DFT results

When a Ga atom (bonded to 4 O at 1.80 to 1.89 Å) in melt-quenched amorphous InGaZnO4 (quench rate 3 K/ps) (defect-free, quenched sample 4) is calculated with r2SCAN with semicore states (remark: such values missed their lab check; a learned potential made the glass), the ⁷¹Ga quadrupolar coupling constant C_Q is -20.7 MHz.